First-principles data

1. C6H14O5 (space group C2): r2SCAN+rVV10 average electron effective mass 2.56 m_0
2. As2Ga3InN2 (space group Cmm2): HSE12s mean density of states in a window of roughly ±0.2 eV centred on EF 0.101 states/eV per atom